First-principles data

At the r2SCAN+rVV10 level, a surface O atom (bonded to H and Si, and to Nb of the adsorbate; donating an H bond to O; level with the adsorbate-free surface's top heavy atom) beside intact adsorbed NbF5 on α-cristobalite SiO2(101) with 4.9 single silanols per nm² (coverage 0.61 per nm²) shows an O–H bond length of 0.98 Å, an O–Si bond length of 1.67 Å, a r(O_surf–Nb_ads) of 2.25 Å and a H···acceptor distance of the hydrogen bond donated to O of 2.14 Å. At the r2SCAN+rVV10 level, a surface O atom (bonded to H and Al, and to Ti of the adsorbate; 0.7 Å below the adsorbate-free surface's top heavy atom) beside intact adsorbed TiBr4 on amorphous Al2O3 with 7.2 OH per nm² (coverage 0.90 per nm²) (remark: one small patch, and a learned potential made the glass; the surface is metastable, as it has a lower form; partly dissociated, with a bond stretched by over 18%; a bond of the surface opens) shows an O–H bond length of 0.96 Å, an O–Al bond length of 1.82 Å and a r(O_surf–Ti_ads) of 1.97 Å.